First-principles data

With RPBE//rev-vdW-DF2, we obtain for COOH on the (0001) face of ruthenium precovered by 1,3-cyclohexadiene at 1.9 per nm² (1.59 nm² cell, chd: 1,3-cyclohexadiene) (remark: the same calculation in rev-vdW-DF2 missed its lab check on clean surfaces) a formation energy taking H2O(g), CH4(g) and H2(g) as reference states of 2.05 eV.